Computed values

AsSeBr (P6_3mc) | rev-vdW-DF2 | volume: 25.9 Å^3/atom
Al3BP4 (Amm2) | HSE | volume: 18.1 Å^3/atom
CoB2PbO6 (R-3) | GGA-PBEsol (remark: doubtful: the run may have ended in a false, metastable or unconverged electronic or spin state) | volume: 10.2 Å^3/atom
Cr3Mn4 (I4/mmm) | r²SCAN | volume: 10.8 Å^3/atom
C21H12OTe2 (P2/c) | r2SCAN+D3(BJ) (remark: doubtful: the cells may differ in a second way, such as a distortion that only some of them made, so their differences needn't come from the stated change) | volume: 11.4 Å^3/atom
AgNaAl2Te4 (I-4) | GGA-PBEsol | volume: 31.8 Å^3/atom
C2H7N3S2 (P-1) | PET-OMAD-S+D3(BJ) (machine-learned potential) | volume: 9.0 Å^3/atom
Sr2AlNbO6 (P4/mmm), -1% uniaxial strain along [001] | GGA-PBEsol | volume: 11.9 Å^3/atom